Simulation summary

A (11-20) slab of BaSrSeTe [R3m, no. 160] (7.0 Å film) was studied in HSE, where its computed VBM–CBM gap equals 1.86 eV.
Within vdW-DF2, Ni5GaBi [P4/mmm, no. 123] is found to have a D(E) averaged from about 0.4 eV below to about 0.4 eV above E_F of 0.705 states/eV per atom.